Calculated properties

Q: What does DD-RSH-CAM give for a Pd_Mo center in 2H-MoSe2?
A: The maximum stable charge state, q_max is 1 e.

Q: What does DD-RSH-CAM give for a Ca_Ga center in AlGaSb2 [P-4m2, tetragonal] (an ordered alloy) (remark: this method missed its lab check)?
A: The maximum stable charge state, q_max is 0.00 e and the lowest stable charge state q is -1 e.

Task: estimate the DD-RSH-CAM result for Ca on Te's site in α-TeO2 [P41212] (remark: a further charge may be stable).
Answer: maximum stable charge state, q_max 0.00 e and lowest stable charge state q -2 e

Task: estimate the DD-RSH-CAM result for a Nb_Mg center in ZnMgO2 [Pmc2_1, orthorhombic] (an ordered alloy) (remark: a further charge may be stable).
Answer: maximum stable charge state, q_max 3 e and lowest stable charge state q 0.00 e

Q: What does r²SCAN+rVV10 with HSE06 band edges give for a B_i center in Bi3SbTe6 [R-3m, rhombohedral] (an ordered alloy) (remark: a lower state may be missing; a further charge may be stable; this method missed its lab check)?
A: The maximum stable charge state, q_max is 3 e and the lowest stable charge state q is 0.00 e.

Task: estimate the hybrid DFT (HSE06) result for a Co_i center in fluorite CaF2 (remark: a lower state may be missing; a further charge may be stable; the carriers may be the host's own; a charge may not be stable; this method missed its lab check).
Answer: maximum stable charge state, q_max 3 e

Q: What does hybrid DFT (HSE06) give for a Sr_Hf center in m-HfO2 (remark: a charge may not be stable; a further charge may be stable)?
A: The maximum stable charge state, q_max is 0.00 e.

Task: estimate the r²SCAN with HSE06 band edges result for a vanadium substitutional on germanium in rutile GeO2 (remark: this method missed its lab check).
Answer: maximum stable charge state, q_max 1 e and lowest stable charge state q -1 e

Q: What does hybrid DFT (HSE06) give for Ru on Ge's site in Ge4Se3S [P-1] (an ordered alloy, on the 2i site with 1 S + 2 Se neighbours at a mean 2.53 Å)?
A: The maximum stable charge state, q_max is 0.00 e.

Q: What does hybrid DFT (HSE06) give for C on Zr's site in ZrSiO4 [I41/amd] (remark: the carriers may be the host's own; a charge may not be stable; a further charge may be stable)?
A: The maximum stable charge state, q_max is 4 e.

Task: estimate the r²SCAN+rVV10 with HSE06 band edges result for a Sr_Mg center in ZnMgSe2 [P-4m2, tetragonal] (an ordered alloy) (remark: a further charge may be stable).
Answer: maximum stable charge state, q_max 1 e and lowest stable charge state q 0.00 e

Q: What does hybrid DFT (HSE06) give for a Mo_In center in Al3InP4 [P-43m, cubic] (an ordered alloy)?
A: The maximum stable charge state, q_max is 1 e and the lowest stable charge state q is -1 e.

Q: What does r²SCAN with HSE06 band edges give for a Cd_Ba center in tetragonal perovskite TiBaO3 (remark: the perfect host is probably unstable at 0 K; the carriers may be the host's own; a charge may not be stable)?
A: The maximum stable charge state, q_max is 2 e.

Task: estimate the r²SCAN+rVV10 with HSE06 band edges result for a Rh_Cd center in CdMg3Te4 [P-43m, cubic] (an ordered alloy) (remark: a charge may not be stable).
Answer: maximum stable charge state, q_max 2 e

Task: estimate the r²SCAN+rVV10 with HSE06 band edges result for interstitial Mn in In4AsP3 [P-43m] (an ordered alloy) (remark: a lower state may be missing; a further charge may be stable).
Answer: maximum stable charge state, q_max 2 e and lowest stable charge state q 1 e

Task: estimate the DD-RSH-CAM result for a Ru_i center in sphalerite (ZnS) (remark: a lower state may be missing; this method missed its lab check).
Answer: maximum stable charge state, q_max 2 e and lowest stable charge state q 0.00 e

Task: estimate the r²SCAN with HSE06 band edges result for a Sn_Ta center in B-Ta2O5 (remark: the carriers may be the host's own; a charge may not be stable; this method missed its lab check).
Answer: maximum stable charge state, q_max 1 e

Q: What does hybrid DFT (HSE06) give for a Pt_i center in TiZrPb2O6 [R3m, rhombohedral] (remark: a lower state may be missing; a further charge may be stable; this method missed its lab check)?
A: The maximum stable charge state, q_max is 4 e and the lowest stable charge state q is 0.00 e.

Q: What does hybrid DFT (HSE06) give for a Nb_Y center in YAG (Al5Y3O12) [Ia-3d, cubic]?
A: The maximum stable charge state, q_max is 2 e.

Q: What does hybrid DFT (HSE06) give for a C_S center in B1 PbS (remark: a charge may not be stable; a further charge may be stable; this method missed its lab check)?
A: The maximum stable charge state, q_max is 4 e and the lowest stable charge state q is -2 e.

Task: estimate the DD-RSH-CAM result for an Au_Sc center in cubic Sc2O3 [Ia-3, cubic] (on the 24d site with 6 O neighbours at a mean 2.12 Å) (remark: the carriers may be the host's own; a charge may not be stable).
Answer: maximum stable charge state, q_max 2 e

Q: What does hybrid DFT (HSE06) give for a Bi_In center in Al3InAs4 [P-43m, cubic] (an ordered alloy)?
A: The maximum stable charge state, q_max is 2 e and the lowest stable charge state q is 0.00 e.

Task: estimate the r²SCAN with HSE06 band edges result for interstitial Pd in HfZrO4 [P21] (an ordered alloy) (remark: a further charge may be stable; a lower state may be missing).
Answer: maximum stable charge state, q_max 4 e and lowest stable charge state q -4 e

Task: estimate the hybrid DFT (HSE06) result for a Na_Mg center in Zn3MgSe4 [P-43m, cubic] (an ordered alloy) (remark: a lower state may be missing; a further charge may be stable; not checked against measurements).
Answer: maximum stable charge state, q_max 1 e and lowest stable charge state q -1 e